Calculated properties

a cluster of 6 Bi atoms on W(110) precovered with 0.5 ML of O at threefold sites in a (2×1) pattern (adsorbed without reacting with the surface) was studied in PBEsol (remark: the same calculation in r2SCAN+rVV10 missed its lab check; the flat form isn't level), where its heaped or upright minus flat-lying energy difference equals 0.20 eV.
Co_5 on clean IrO2(110) (adsorbed without reacting with the surface) was studied in r2SCAN+rVV10 (remark: this method missed its lab check; may include a change of the surface itself; the thin slab distorts), where its heaped or upright minus flat-lying energy difference equals 0.19 eV.
Within r2SCAN+rVV10, a 5-atom Sb cluster on bare β-Si3N4(0001) (unreacted with the surface) (remark: this method missed its lab check; the surface is metastable, as it has a lower form) is found to have a heaped or upright minus flat-lying energy difference of 0.70 eV.
Within PBEsol, a 5-atom Mg cluster on bare β-Mo2N(001) (unreacted with the surface) (remark: the same calculation in r2SCAN+rVV10 missed its lab check; a larger cell may hold a lower, longer shape) is found to have a heaped or upright minus flat-lying energy difference of 1.17 eV.
Ir(111)-supported Nb6 cluster (adsorbed without reacting with the surface) was studied in PBEsol (remark: the same calculation in r2SCAN+rVV10 missed its lab check), where its heaped or upright minus flat-lying energy difference equals 1.09 eV.
Within r2SCAN+rVV10, 6-atom Mn cluster on the clean buckled-dimer Si(100)-p(2×2) surface (adsorbed without reacting with the surface) (remark: this method missed its lab check; an atom lies within the surface; the program warned about an electronic state; the flat form isn't level) is found to have a heaped or upright minus flat-lying energy difference of 0.92 eV.
a 6-atom Pd cluster on bare RuAl(110) (unreacted with the surface) was studied in r2SCAN+rVV10 (remark: this method missed its lab check; the slab's magnetism may be an artefact), where its heaped or upright minus flat-lying energy difference equals 1.35 eV.
Mo6 cluster adsorbed on the clean (001) surface of monoclinic WO3 (adsorbed without reacting with the surface) was studied in r2SCAN+rVV10 (remark: this method missed its lab check; may include a change of the surface itself; an atom lies within the surface; the flat form isn't level), where its heaped or upright minus flat-lying energy difference equals -1.40 eV.
Pt(111)-supported Pd6 cluster (adsorbed without reacting with the surface) was studied in RPBE (remark: the same calculation in r2SCAN+rVV10 missed its lab check), where its heaped or upright minus flat-lying energy difference equals 0.69 eV.
Within PBEsol, a supported Nb_3 cluster on a graphene sheet (adsorbed without reacting with the surface) (remark: the same calculation in r2SCAN+rVV10 missed its lab check) is found to have a heaped or upright minus flat-lying energy difference of 1.22 eV.
Within RPBE, Mn_5 on clean TiC(100) (adsorbed without reacting with the surface) (remark: the same calculation in r2SCAN+rVV10 missed its lab check) is found to have a heaped or upright minus flat-lying energy difference of -0.13 eV.
Al(111)-supported Sb5 cluster (adsorbed without reacting with the surface) was studied in RPBE (remark: the same calculation in r2SCAN+rVV10 missed its lab check), where its heaped or upright minus flat-lying energy difference equals 0.30 eV.
Within r2SCAN+rVV10, iron cluster (n = 2) on a monolayer MoSe2 support (adsorbed without reacting with the surface) (remark: this method missed its lab check; rests on an intact structure that is metastable against reacting with the surface; the flat form isn't level) is found to have a heaped or upright minus flat-lying energy difference of 0.03 eV.
a 2-atom Ru cluster on monolayer MoTe2 (unreacted with the surface) was studied in HSE06+D3(BJ)//r2SCAN+rVV10 (remark: the same calculation in r2SCAN+rVV10 missed its lab check; rests on an intact structure that is metastable against reacting with the surface; the flat form isn't level), where its heaped or upright minus flat-lying energy difference equals 0.68 eV.
the Ir_n cluster (n = 3) on silylated α-cristobalite SiO2(101) (OSiMe3 coverage 2.4 nm⁻², OH coverage 2.4 nm⁻²) (adsorbed without reacting with the surface) was studied in rev-vdW-DF2 (remark: the same calculation in r2SCAN+rVV10 missed its lab check; may include a change of the surface itself; an atom lies within the surface; rests on an intact structure that is metastable against reacting with the surface; the flat form isn't level), where its heaped or upright minus flat-lying energy difference equals 0.27 eV.
the Mg_4 cluster on a 1T-PtSe2 monolayer (adsorbed without reacting with the surface) was studied in HSE06+D3(BJ)//r2SCAN+rVV10 (remark: the same calculation in r2SCAN+rVV10 missed its lab check; rests on an intact structure that is metastable against reacting with the surface; the program warned about an electronic state; the flat form isn't level), where its heaped or upright minus flat-lying energy difference equals 0.22 eV.
Within PBEsol, a 2-atom Fe cluster on monolayer 1T-HfS2 (unreacted with the surface) (remark: the same calculation in r2SCAN+rVV10 missed its lab check; rests on an intact structure that is metastable against reacting with the surface) is found to have a heaped or upright minus flat-lying energy difference of 1.49 eV.
Within rev-vdW-DF2, a 3-atom Ni nanocluster on a bare rutile TiO2(110) support (adsorbed without reacting with the surface) (remark: the same calculation in r2SCAN+rVV10 missed its lab check; depends on the slab's thickness) is found to have a heaped or upright minus flat-lying energy difference of -0.12 eV.